DFT results

At the DFT-LDA level, Sc₃Al₂InN₆ in C2/m shows a volume of 10.3 Å³ per atom.